ωB97X-D3(BJ) gives gaseous HfCl2(NH3)⁺ (doublet, cation of: amminedichlorohafnium) a Hirshfeld charge q(Hf) of 0.77 e, a charge on each chlorine atom by Hirshfeld partitioning of -0.10 e, a Hirshfeld partial charge of the ammonia ligand of 0.42 e, a Hirshfeld spin population on the Hf atom of 0.95, a Hirshfeld N_α − N_β for each Cl atom of 0.01 and an ammine ligand spin population (Hirshfeld) of 0.03.
r2SCAN with semicore states gives a Ga atom (bonded to 4 O at 1.83 to 1.88 Å) in a-In–Ga–Zn–O with cation ratio In:Ga:Zn = 2:2:1 (defect-free, melt-quenched sample 6) (remark: such values missed their lab check; a learned potential made the glass) a ⁷¹Ga quadrupolar coupling constant C_Q of -13.7 MHz.
LC-ωPBE-D3(BJ)/SMD//B3LYP-D4 with no outer waters gives the aqueous ligand exchange reaction [TiO(OH)4]²⁻ + C4H6O6 → [Ti(C4H3O6)(OH)3(H2O)]²⁻ + H2O (ligand, in any protonation state: L-tartrate) (remark: not checked against measurements, and ωB97M-V/SMD's mean absolute error on binding constants is 8.1 log units) a log K at 25 °C of 24.0.
ωB97X-D3(BJ) predicts that gaseous Nb(O)Me2⁻ (triplet, anion of: dimethyloxoniobium) (remark: a ground state's spin is unsure) has a zero-point energy E_ZP of 1.891 eV.
PBEsol on r2SCAN geometries predicts that Pd_Ti in a-Ti42C17N41 (averaged over sites) (remark: not checked against measurements; a learned potential made the glass) has a substitutional energy with respect to bulk palladium and bulk titanium of 4.09 eV.
r2SCAN+rVV10 predicts that Ta(NtBu)(NEtMe)3 adsorbed on α-cristobalite SiO2(101) with 4.9 single silanols per nm² (molecular adsorption, coverage 0.61 nm⁻²) has a deformation energy of the substrate of 0.21 eV, an E_def(adsorbate) of 0.15 eV, an interaction energy of adsorbate and substrate frozen in their adsorbed geometries of -1.49 eV and a nonlocal dispersion component of E_ads of -0.65 eV.
DFT-r2SCAN gives an O atom (bonded to 1 In, 1 Ga and 2 Zn; to 1 In, 1 Ga and 1 Zn without the defect; 2.87 Å from the defect) at an O vacancy holding one H (charge -1; as H on metal; the missing O was bonded to 2 In, 1 Ga and 1 Zn; nearest metals Zn at 1.6 Å, In at 2.0 Å, In at 2.7 Å, Ga at 3.3 Å and Zn at 3.4 Å) in low-density a-InGaZnO4 model with ρ = 5.53 g·cm⁻³ (remark: such values missed their lab check; a learned potential made the glass; metals trap two of the electrons, and in HSE06 such forms are almost never as stable as charge +1; includes a lasting rearrangement of the glass) a ¹⁷O quadrupole coupling constant (C_Q) of -3.38 MHz and an electric-field-gradient (EFG) asymmetry η of 0.66.
ωB97M-V/SMD//B3LYP-D4 with 12 explicit outer waters predicts that the aqueous equilibrium [NbO(OH)4(H2O)]⁻ + Cl⁻ + H⁺ ⇌ [NbOCl(OH)3(H2O)]⁻ + H2O (remark: not checked against measurements, and ωB97M-V/SMD's mean absolute error on binding constants is 1.8 log units) has a log K at 25 °C of 3.5 and a standard Gibbs free energy change for the reaction at 25 °C of -20.2 kJ mol⁻¹.
DFT-HSE06 gives oxygen-vacancy–fluorine complex near the interface of an amorphous HfO2 film on amorphous InGaZnO4 (z = 5.7 Å into amorphous HfO2, with z = 0 at interface 1) (remark: one site in one model; a lower structure may be missing; not checked against measurements) a detachment energy of fluorine as a free atom when the Fermi level lies at the valence band edge of amorphous InGaZnO4 of 2.07 eV, a dissociation energy for release of a free F atom, E_F at midgap of a-InGaZnO4 of 3.38 eV and an E_b(F) at E_F = E_C of a-InGaZnO4 (vs. free F atom, E_b > 0 means bound) of 4.69 eV.
r2SCAN with HSE06 band edges gives Sb on Mg's site in MgO (space group Fm-3m) (remark: an unsure finite-size correction) a zero-phonon line for electron capture in charge state +3 of 3.31 eV, a Franck–Condon shift for electron capture at charge +3 of 1.73 eV, a mean phonon energy E_ph for capture of an electron by the +3 charge state of 76 meV, a lower-bound estimate of the Huang–Rhys parameter S for electron trapping in charge state +3 of 22.7, a classical nonradiative multiphonon (NMP) barrier for electron capture in charge state +3 of 0.36 eV and a spectral width of the emission at T = 300 K (e⁻ capture, initial q = +3) of 0.90 eV.
HSE06 ΔSCF on r2SCAN geometries predicts that a Se dopant on an O site (Se_O) in bixbyite In2O3 (charge 0, atom: In with 5 O at 2.08 to 2.24 Å and 1 Se at 2.49 Å, 2.5 Å from the defect) (remark: such values missed their lab check, which had only other elements) has an In 3d binding energy shift with respect to the corresponding site in the pristine bulk of 0.12 eV and an In 3d core-level shift with respect to the site-averaged pristine bulk value of 0.08 eV.
optB88-vdW//r2SCAN+rVV10 predicts that the reaction Ru(tmm)(CO)3 → Ru(tmm)(CO)2* + CO* (Ru(tmm)(CO)3 = tricarbonyl(trimethylenemethane)ruthenium) at a full inhibitor layer of bis(dimethylamino)dimethylsilane (bound by SiMe2(NMe2)2 → SiC6H17N2* + ½ H2; 1.9 per nm²) on bare Ru(0001) slab (in-plane cell area 1.57 nm²) (remark: not checked against measurements; the inhibitors move aside, over an unknown barrier; the top may be a constrained point on the way into the layer) has an E_TS − E(separated reactants) of 0.78 eV and a shift of the transition-state energy by the inhibitor, inhibited less uninhibited surface, each at its best site of 3.93 eV.
PBEsol on HSE06 geometries predicts that C on Si's site next to P on Si's site in beta-Si3N4 (space group P63/m) (charge 0, spin 1/2, about C1 symmetry, nucleus: Si with 4 N at 1.72 to 1.74 Å, 2.52 Å from the atom with the most spin) (remark: the isotropic part lacks core polarization) has an isotropic hyperfine interaction with the ²⁹Si nucleus of -74.7 MHz and an anisotropic HF interaction constant b for ²⁹Si (defined by A∥ = a + 2b) of -3.82 MHz.
PBE0-D3(BJ)//ωB97X-D3(BJ) gives the gas-phase dissociative ionization e⁻ + RuI(CO) → RuI + CO⁺ + 2 e⁻ (remark: not checked against measurements; a ground state's spin is unsure) a thermochemical onset at 0 K of 16.03 eV.
DD-RSH-CAM gives interstitial Si (Si_i) in zinc blende GaP (space group F-43m) (remark: the guest may have taken a host atom's site) a minimum Si–P interatomic distance in charge state 0 of 2.23 angstrom, a minimum Si–P interatomic distance in charge state -1 of 2.33 angstrom and a minimum Si–Ga interatomic distance in charge state -2 of 2.32 angstrom.
DFT-r2SCAN predicts that Mo_i in Si-rich a-SiN:H with 13 at.% H (q = +2, average of the lowest-energy sites of the cells) (remark: the glass is a bond-switching model) has a M_tot of 0 μB.
ωB97M-V//ωB97X-D3(BJ) predicts that the reactant complex of the gas-phase oxidative addition IrCl(CO)2 + H2O → IrH(OH)Cl(CO)2 (singlet) (remark: not checked against measurements) has an enthalpy at 298 K with respect to the infinitely separated reactants of -110.8 kJ mol⁻¹.
CCSD(T)//ωB97X-D3(BJ) gives the gas-phase bond fission of RuO2 yielding RuO + O (remark: not checked against measurements; some of this molecule's thresholds have a large triples correction) a bond dissociation energy at 0 K of 5.53 eV.
r2SCAN-D4//ωB97X-D3(BJ) gives the gas-phase reaction SiCl(CH3)3 + Si(NH2)3 → Si(CH3)3 + SiCl(NH2)3 (second reactant: a molecular model of a K centre, which is a threefold Si with an unpaired electron; surface modeled: silicon nitride) (remark: not checked against measurements) an enthalpic barrier at 298 K from infinitely separated reactants along the doublet reaction path of 44.2 kJ mol⁻¹.
DFT-HSE06 gives a substitutional Sb atom neighboring a substitutional Zn atom (Sb_Si–Zn_Si) in Si-I (charge 0, spin 1/2, about Cs symmetry, nucleus: Zn with 3 Si at 2.32 to 2.40 Å and 1 Sb at 2.57 Å, part of the defect, 2.39 Å from the atom with the most spin) (remark: probably depends on the cell's size) a ⁶⁷Zn quadrupolar coupling constant C_Q of -27.6 MHz, an EFG asymmetry (V_xx − V_yy)/V_zz of 0.07, a Voronoi spin population of the atom of 0.122 electrons, a s-orbital spin population in the atom's PAW sphere of -0.003 electrons, a spin-up minus spin-down p occupation in the atom's PAW sphere of 0.062 electrons and a d-orbital spin population in the atom's PAW sphere of 0.008 electrons.
HSE06 on r2SCAN+rVV10 geometries predicts that wurtzite GaN with Mg on 8.33% of the cation sites and Si on 8.33% of the cation sites (stress-free, one quasi-random Ga40Mg4Si4N48 cell, lowest unconstrained path found for polarization reversal in 48 formula units) (remark: not checked against measurements) has a polarisation switching barrier of 97.7 meV per formula unit.
DFT-r2SCAN gives GaN (space group P63mc) (wurtzite, equibiaxial tensile strain in the (11-20) plane, out-of-plane stress relaxed) a mean in-plane Cauchy stress at a biaxial strain of 12% of 33.0 GPa.
CCSD(T)//PBE0-D3(BJ) predicts that the gas-phase reaction Sb(NEt2)3 → Sb(NHEt)(NEt2)2 + C2H4 (remark: not checked against measurements) has a one-step activation enthalpy at 298 K of 258.2 kJ mol⁻¹.
DFT-r2SCAN predicts that W replacing Cu at the Σ5 (310) symmetric tilt boundary about [001] in the θ phase CuAl2 (one impurity atom per 0.91 nm²) (remark: not checked against measurements) has a Rice-Wang ΔW_sep per solute, no solute migration to a better surface site after cleavage (< 0 embrittling) of 0.26 eV, a change in ideal work of separation per area, solute remaining where cleavage leaves it of 0.05 J m⁻² and a segregation energy at the free surface without solute redistribution after cleavage, zero at a substitutional site in bulk CuAl2 (negative = segregates) of -0.04 eV.
harmonic transition-state theory on rev-vdW-DF2 predicts that the surface reaction Al(N(CH3)2)3(ads) → Al(N(CH3)2)2(ads) + N(CH3)2(ads) on CoAl(110) with mixed Al/Co termination (remark: this method missed its lab check on barriers; the program warned about an electronic state; the barrier may be far too high, as the path may not begin at the reactant's lowest pose) has a log10 of the forward rate coefficient in s⁻¹ at 200 °C of 7.0, a log10 of the forward rate coefficient in s⁻¹ at 300 °C of 7.8, a log10 of the forward rate coefficient in s⁻¹ at 400 °C of 8.5, a log10 of the reverse reaction rate per site in s⁻¹ at unit coverages and 300 °C of 7.2 and a base-10 logarithm of the reactive sticking coefficient at 300 °C of 0.0.
one-shot HSE06 on r2SCAN+rVV10 orbitals and geometries gives a free-standing (110) film of 3 cation layers cut from α-PbO2-type (Pbcn) SnO2 (indexed on a 4.7 × 5.7 × 5.2 Å cell, bare) (remark: not checked against measurements; a one-shot gap may be too wide; the k-mesh can miss a band edge) an electron affinity E_vac − E_C (bulk E_C, avg. of both faces) of 5.60 eV.
LAK on r2SCAN geometries predicts that an O atom (bonded to 4 In; 2.70 Å from the defect) at an O vacancy holding one H (charge +1; as H on metal; the missing O was bonded to 3 In and 1 Zn; nearest metals In at 2.1 Å, In at 2.3 Å, Zn at 2.4 Å, In at 2.7 Å and Zn at 3.1 Å) in a-In–Ga–Zn–O with cation ratio In:Ga:Zn = 4:2:3 (remark: such values missed their lab check; a learned potential made the glass) has a ¹⁷O quadrupole coupling constant (C_Q) of -3.69 MHz.
ωB97M-V//r2SCAN+rVV10 gives the reaction [C2H5O]* + HfCl4 → Cl* + [C2H5O]HfCl3 at a full inhibitor layer of ethanol (bound by EtOH + OH* → C2H5O* + H2O; 4.1 per nm²), less one molecule per cell, on a-TiO2 with a surface OH coverage of 4.1 per nm² (in-plane cell area 1.46 nm²) (remark: not checked against measurements; one patch of a glass that a learned potential made) a ΔE_r for non-interacting reactants going to non-interacting products of -0.09 eV.
DD-r2SCAN predicts that Mo on Ga's site in β-Ga2O3 (space group C2/m) (in its lowest form at each charge) (remark: its two charges lie on unlike sites or axes; not checked against measurements) has a charge-state transition level (+2/+3) referenced to the VBM of 1.75 eV, a linear pressure coefficient of ε(+3/+2) − E_VBM of -21 meV/GPa and a pressure derivative of the (+3/+2) level depth below the conduction-band minimum of 66 meV/GPa.
r2SCAN+rVV10 gives polar orthorhombic (Pca21) ZrO2 with Er on 6.25% of the cation sites and compensating vacancies on 1.56% of the O sites ((001) film at 0% biaxial strain, one quasi-random Zr30Er2O63 cell, single domain, axis 1 the long one and 3 along the polarization as counted from fluorite) (remark: not checked against measurements) a 33 component of the piezoelectric stress tensor e of -1.49 C m⁻², a 31 component of the piezoelectric stress tensor e of -1.24 C m⁻², a 32 component of the piezoelectric stress tensor e of -1.77 C m⁻², a 15 component of the piezoelectric stress tensor e of -0.17 C m⁻² and a 24 component of the piezoelectric stress tensor e of 0.71 C m⁻².
RPBE//rev-vdW-DF2 predicts that the reaction Ni(cyclo[C(CHCH3)CHCHCHCH])(EtCp)* → Ni(EtCp)* + cyclo[C(CHCH3)CHCHCHCH]* on Al/Ni-terminated NiAl(110) (remark: no saddle, as the path falls straight to the products) has a proposed-path barrier height above the adsorbed initial state of 0.13 eV.
TASK gives oxygen-vacancy–hydrogen complex near the interface of an amorphous HfO2 film on amorphous InGaZn4O7 (z = 0.2 Å into amorphous HfO2, with z = 0 at interface 1) (remark: one site in one model; shallow levels aren't counted; the passivant doesn't stay bonded at the defect; includes a wider rearrangement of the stack) a thermodynamically stable charge state for all Fermi levels in the gap of amorphous InGaZn4O7 of 3 e.